r²SCAN+rVV10 gives TiCl<sub>4</sub> adsorbate on TiN(111) with a mixed O/O-H termination (2:1) that completely fills the next-layer N sites (not dissociated, surface concentration 1.08E14 cm-2) (remark: an idealized termination) a slab deformation energy of 0.72 eV, a deformation energy of the adsorbate of 2.78 eV, an interaction energy of the strained adsorbate and surface in the distortion/interaction analysis of -4.42 eV, a non-local dispersion part of the adsorption energy of -0.55 eV, a ZPE change on adsorption of 0.03 eV and a highest normal-mode wavenumber of the adsorbate in the harmonic approximation of 567 cm^-1.
r²SCAN+rVV10 gives phenol adsorbed on bare Cu(111) (not dissociated, surface concentration 1.14E14 cm-2) a slab deformation energy of 0.04 eV, a deformation energy of the adsorbate of 0.05 eV, an interaction energy of the strained adsorbate and surface in the distortion/interaction analysis of -1.05 eV and a non-local dispersion part of the adsorption energy of -0.58 eV.
r²SCAN+rVV10 predicts that N<sub>2</sub>H<sub>4</sub> adsorbed on amorphous SiO<sub>2</sub> functionalized with Si-CH<sub>3</sub> groups at 4.1 per nm² (not dissociated, surface concentration 0.69E14 cm-2) (remark: one small patch, and a learned potential made the glass) has a slab deformation energy of 0.02 eV, a deformation energy of the adsorbate of 0.00 eV, an interaction energy of the strained adsorbate and surface in the distortion/interaction analysis of -0.55 eV, a non-local dispersion part of the adsorption energy of -0.21 eV, a ZPE change on adsorption of 0.04 eV and a highest normal-mode wavenumber of the adsorbate in the harmonic approximation of 3536 cm^-1.
r²SCAN+rVV10 predicts that BH<sub>3</sub> adsorbed on Cl-terminated Si(100)-(2×1) with one Cl per dimer atom (not dissociated, surface concentration 0.85E14 cm-2) (remark: at best metastable, as a reacted form is lower in r2SCAN+rVV10) has a slab deformation energy of 0.25 eV, a deformation energy of the adsorbate of 0.17 eV, an interaction energy of the strained adsorbate and surface in the distortion/interaction analysis of -0.76 eV, a non-local dispersion part of the adsorption energy of -0.19 eV, a ZPE change on adsorption of 0.12 eV and a highest normal-mode wavenumber of the adsorbate in the harmonic approximation of 2639 cm^-1.
r²SCAN+rVV10 predicts that HfCl4 adsorbed on fluorinated anatase TiO2(001), with 4.7 terminal F per nm² (coverage 0.78 per nm², intact) (remark: the real surface's reconstruction is left out) has a slab deformation energy of 3.88 eV, a deformation energy of the adsorbate of 5.27 eV, an interaction energy of the strained adsorbate and surface in the distortion/interaction analysis of -11.30 eV, a non-local dispersion part of the adsorption energy of -0.87 eV, a ZPE change on adsorption of 0.05 eV and a highest normal-mode wavenumber of the adsorbate in the harmonic approximation of 356 cm^-1.
r²SCAN+rVV10 predicts that AlCl3 adsorbed on 4H-SiC(000-1), with one H on each top C atom (coverage 1.02 per nm², intact) has a slab deformation energy of 0.02 eV, a deformation energy of the adsorbate of 0.08 eV, an interaction energy of the strained adsorbate and surface in the distortion/interaction analysis of -0.57 eV, a non-local dispersion part of the adsorption energy of -0.31 eV, a ZPE change on adsorption of 0.01 eV and a highest normal-mode wavenumber of the adsorbate in the harmonic approximation of 599 cm^-1.
r²SCAN+rVV10 gives phenol adsorbed on hydroxylated α-Al2O3(0001), with 15.3 bridging OH per nm² (not dissociated, surface concentration 0.73E14 cm-2) a slab deformation energy of 0.09 eV, a deformation energy of the adsorbate of 0.21 eV, an interaction energy of the strained adsorbate and surface in the distortion/interaction analysis of -1.24 eV and a non-local dispersion part of the adsorption energy of -0.37 eV.
r²SCAN+rVV10 predicts that SiF<sub>4</sub> on the (0001) face of β-Si<sub>3</sub>N<sub>4</sub> with surface densities of 6.0 nm⁻² F and 6.0 nm⁻² NH (not dissociated, surface concentration 0.67E14 cm-2) has a slab deformation energy of 0.01 eV, a deformation energy of the adsorbate of 0.00 eV, an interaction energy of the strained adsorbate and surface in the distortion/interaction analysis of -0.37 eV, a non-local dispersion part of the adsorption energy of -0.19 eV, a ZPE change on adsorption of 0.02 eV and a highest normal-mode wavenumber of the adsorbate in the harmonic approximation of 1034 cm^-1.
r²SCAN+rVV10 gives CH<sub>3</sub>F on the bare CoSi<sub>2</sub>(111) surface, terminated by a complete Si-Co-Si trilayer (not dissociated, surface concentration 0.91E14 cm-2) a slab deformation energy of 0.00 eV, a deformation energy of the adsorbate of 0.00 eV, an interaction energy of the strained adsorbate and surface in the distortion/interaction analysis of -0.20 eV, a non-local dispersion part of the adsorption energy of -0.12 eV, a ZPE change on adsorption of 0.02 eV and a highest normal-mode wavenumber of the adsorbate in the harmonic approximation of 3125 cm^-1.
r²SCAN+rVV10 predicts that GeH<sub>4</sub> on (2×1) Si<sub>0.5</sub>Ge<sub>0.5</sub>(100) with the dimer dangling bonds saturated by hydrogen, one H per dimer atom (not dissociated, surface concentration 0.82E14 cm-2) (remark: one random arrangement of the alloy) has a slab deformation energy of 0.00 eV, a deformation energy of the adsorbate of 0.00 eV, an interaction energy of the strained adsorbate and surface in the distortion/interaction analysis of -0.21 eV, a non-local dispersion part of the adsorption energy of -0.15 eV, a ZPE change on adsorption of 0.03 eV and a highest normal-mode wavenumber of the adsorbate in the harmonic approximation of 2168 cm^-1.
r²SCAN+rVV10 gives acetylacetone (enol) adsorbed on aminated monoclinic HfO2(001), with 3.8 bridging NH2 and 3.8 bridging OH per nm² (not dissociated, surface concentration 0.95E14 cm-2) (remark: the surface is metastable, as it has a lower form; at best metastable, as a reacted form is lower in r2SCAN+rVV10) a slab deformation energy of 0.21 eV, a deformation energy of the adsorbate of 0.08 eV, an interaction energy of the strained adsorbate and surface in the distortion/interaction analysis of -1.11 eV and a non-local dispersion part of the adsorption energy of -0.47 eV.
r²SCAN+rVV10 gives the SiCl<sub>4</sub> adsorption complex on clean Ru(0001) (not dissociated, surface concentration 0.99E14 cm-2) (remark: at best metastable, as a reacted form is lower in r2SCAN+rVV10) a slab deformation energy of 0.09 eV, a deformation energy of the adsorbate of 0.01 eV, an interaction energy of the strained adsorbate and surface in the distortion/interaction analysis of -0.91 eV, a non-local dispersion part of the adsorption energy of -0.60 eV, a ZPE change on adsorption of 0.01 eV and a highest normal-mode wavenumber of the adsorbate in the harmonic approximation of 609 cm^-1.
r²SCAN+rVV10 predicts that Hf(OMe)4 adsorbed on amorphous Si2N2O with 1.7 NH2, 3.4 OH and 3.4 NH per nm² (not dissociated, surface concentration 0.85E14 cm-2) (remark: one small patch, and a learned potential made the glass; the surface is metastable, as it has a lower form) has a slab deformation energy of 0.41 eV, a deformation energy of the adsorbate of 0.80 eV, an interaction energy of the strained adsorbate and surface in the distortion/interaction analysis of -2.77 eV and a non-local dispersion part of the adsorption energy of -0.57 eV.
r²SCAN+rVV10 predicts that C<sub>2</sub>H<sub>4</sub> adsorbed on the hydroxylated monoclinic ZrO<sub>2</sub> (-111) surface (4.5 bridging OH/nm²) (not dissociated, surface concentration 0.75E14 cm-2) has a slab deformation energy of 0.05 eV, a deformation energy of the adsorbate of 0.00 eV, an interaction energy of the strained adsorbate and surface in the distortion/interaction analysis of -0.61 eV, a non-local dispersion part of the adsorption energy of -0.23 eV, a ZPE change on adsorption of 0.05 eV and a highest normal-mode wavenumber of the adsorbate in the harmonic approximation of 3214 cm^-1.
r²SCAN+rVV10 predicts that pyrrole adsorbed on bare Co(0001) (coverage 1.19 per nm², intact) has a slab deformation energy of 0.18 eV, a deformation energy of the adsorbate of 1.41 eV, an interaction energy of the strained adsorbate and surface in the distortion/interaction analysis of -3.01 eV and a non-local dispersion part of the adsorption energy of -0.58 eV.
r²SCAN+rVV10 gives PhSH adsorbed on bare W(110) (not dissociated, surface concentration 0.88E14 cm-2) (remark: at best metastable, as a reacted form is lower in r2SCAN+rVV10) a slab deformation energy of 0.36 eV, a deformation energy of the adsorbate of 2.05 eV, an interaction energy of the strained adsorbate and surface in the distortion/interaction analysis of -6.31 eV and a non-local dispersion part of the adsorption energy of -0.89 eV.
r²SCAN+rVV10 predicts that SiMe3(OMe) adsorbed on diamond(100)-(2×1), with one H on each dimer atom (coverage 0.99 per nm², intact) has a slab deformation energy of 0.00 eV, a deformation energy of the adsorbate of 0.01 eV, an interaction energy of the strained adsorbate and surface in the distortion/interaction analysis of -0.43 eV and a non-local dispersion part of the adsorption energy of -0.34 eV.
r²SCAN+rVV10 gives a trimethylgallium molecule adsorbed on the bare (110) surface of GaAs (not dissociated, surface concentration 0.74E14 cm-2) (remark: at best metastable, as a reacted form is lower in r2SCAN+rVV10) a slab deformation energy of 0.13 eV, a deformation energy of the adsorbate of 0.33 eV, an interaction energy of the strained adsorbate and surface in the distortion/interaction analysis of -1.44 eV and a non-local dispersion part of the adsorption energy of -0.37 eV.
r²SCAN+rVV10 gives AlMe2Cl adsorbed on InP(100)-(2×2), ending in P dimers with one H each (not dissociated, surface concentration 0.72E14 cm-2) (remark: at best metastable, as a reacted form is lower in r2SCAN+rVV10) a slab deformation energy of 0.17 eV, a deformation energy of the adsorbate of 0.44 eV, an interaction energy of the strained adsorbate and surface in the distortion/interaction analysis of -2.02 eV and a non-local dispersion part of the adsorption energy of -0.33 eV.